Formula & Space group & Case & Method & Calculated height of the onset of absorption above the band gap [eV] & Spread of the onset of absorption between polarisations [eV] & Absorption coefficient at 589 nm [per μm] & Limiting solar efficiency of a film 500 nm thick [%] & Refractive index at 589 nm & Birefringence at 589 nm & expt. \\
\hline
V2O3 (vanadium(III) oxide) & P2_1/m, #11 & gap: HSE06, wavelength: 589, thickness: 500 & an independent-particle absorption spectrum (r2SCAN+U, shifted to HSE06's gap) & 0.51 & 0.51 & 3.00 & 13.6 & 2.56 & 1.065 & - \\
NaMnF3 (sodium manganese trifluoride) & Fddd, #70 & gap: HSE06, wavelength: 589, thickness: 500 & an independent-particle absorption spectrum (r2SCAN+U, shifted to HSE06's gap) & 1.29 & 0.55 & 0.00 & 0.0 & 1.39 & 0.015 & NaMnF3 (distorted perovskite, Pnma): refractive index 1.425 (at 589 nm) \\